Calculated properties

optB88-vdW//rev-vdW-DF2 predicts that the reaction Co(iPr-amd)2* → Co(iPr-amd)* + iPr-amd* on Si-terminated CoSi2(111) precovered with 6.1 H per nm² (1.49 nm² cell, iPr-amd: N,N'-diisopropylacetamidinate) (remark: the same calculation in rev-vdW-DF2 missed its lab check on clean surfaces' barriers; the barrier may be far too high, as the path may not begin at the reactant's lowest pose; a lower path may have been missed) has a reaction barrier measured from the adsorbed reactant of 0.72 eV.
optB88-vdW//rev-vdW-DF2 predicts that the reaction Rh(CH2CHCH2)(CO)2* → Rh(CH2CCH2)(CO)2* + H* on Si-terminated MnP-type RhSi(011) (axes b < a < c) precovered with 3.8 N(CH3)2 per nm² (1.58 nm² cell) (remark: the same calculation in rev-vdW-DF2 missed its lab check on clean surfaces' barriers; the barrier may be too low, as DFT didn't follow the whole path) has a reaction barrier measured from the adsorbed reactant of 1.72 eV, a transition-state level on the energy profile, with the gas-phase reactant as zero of -0.42 eV and a TS energy shift, covered minus clean surface, gas-referenced of 0.50 eV.
RPBE//rev-vdW-DF2 predicts that the reaction Hf(CH3)* → Hf(CH2)* + H* on Hf/N-terminated HfN(100) (remark: the barrier may be too low, as DFT didn't follow the whole path) has a reaction barrier measured from the adsorbed reactant of 0.61 eV.
rev-vdW-DF2 gives the reaction ScCp2Cl* → Sc(cyclo[CCHCHCHCH])CpCl* + H* on Al/Sc-terminated Al3Sc(111) precovered with 10.3 Sc per nm² (2.03 nm² cell) (remark: this method missed its lab check on clean surfaces' barriers; the program warned about an electronic state; an adsorbed state may be short-lived; it may split as it lands; the surface itself rearranges) a reaction barrier measured from the adsorbed reactant of 0.13 eV.
RPBE//rev-vdW-DF2 predicts that the reaction Ta(CH3O)(NH2)* → Ta(NH2)* + CH3O* on N-terminated ε-TaN(10-11) has a reaction barrier measured from the adsorbed reactant of 1.12 eV.
rev-vdW-DF2 gives the splitting of surface-bound HCOOH into surface-bound COOH and H on the ruthenium (0001) surface already carrying 1.9 cyclopentadienyl ligands per square nanometer (1.59 nm² cell) (remark: this method missed its lab check on clean surfaces' barriers) a reaction barrier measured from the adsorbed reactant of 0.17 eV and an Ea of the reverse step, with the products adsorbed apart as the reference of 1.06 eV.
optB88-vdW//rev-vdW-DF2 gives the reaction CH2CH* → CH2* + CH* on Al-terminated NiAl(100) (remark: the same calculation in rev-vdW-DF2 missed its lab check; only an estimate, as no saddle converged) a reaction barrier measured from the adsorbed reactant of 1.43 eV.
RPBE//rev-vdW-DF2 gives the step Ti(N(CH3)2)2(NH3)Cl2* → Ti(N(CH3)2)2(NH2)Cl2* + H* on the (100) facet of TiN with mixed N–Ti termination a reaction barrier measured from the adsorbed reactant of 1.42 eV.
r2SCAN+rVV10//rev-vdW-DF2 gives the reaction SiHI3* → SiHI2* + I* on Mo/Si-terminated tetragonal MoSi2(110) (remark: the same calculation in rev-vdW-DF2 missed its lab check; it probably has a faster way to split; further bonds break past the saddle) a reaction barrier measured from the adsorbed reactant of 0.31 eV and a transition-state level on the energy profile, with the gas-phase reactant as zero of -2.68 eV.
optB88-vdW//rev-vdW-DF2 gives the reaction SiF2N(CH3)2* → SiFN(CH3)2* + F* on Si/Ti-terminated Ti5Si3(0001) (remark: the same calculation in rev-vdW-DF2 missed its lab check; the program warned about an electronic state; the barrier may be too low, as DFT didn't follow the whole path) a reaction barrier measured from the adsorbed reactant of 0.56 eV.
RPBE//rev-vdW-DF2 predicts that the reaction Cu(P(CH3)3)(Cp)* → Cu(Cp)* + P(CH3)3* on Al-terminated θ-CuAl2(001) precovered with 6.0 C2H5 per nm² (1.83 nm² cell) (remark: the surface itself rearranges; it may split as it lands; the layer rearranges into a higher form than its reference, and a lower one may exist; the search may have missed a lower arrangement of the layer; getting through the layer probably has a higher barrier; the reactant is unbound in this method, so this means little) has a reaction barrier measured from the adsorbed reactant of 3.31 eV.
RPBE//rev-vdW-DF2 predicts that dissociation of adsorbed Al(iPr-amd)(CH3)2 into adsorbed Al(CH3)2 and adsorbed iPr-amd on Al-terminated Ni2Al3(10-11) (iPr-amd: N,N'-diisopropylacetamidinate) (remark: the saddle has no imaginary mode on a rigid slab; the barrier may be far too high, as the path may not begin at the reactant's lowest pose; the saddle is mainly another motion than the bond's breaking; the reactant is unbound in this method, so this means little) has a reaction barrier measured from the adsorbed reactant of 0.23 eV.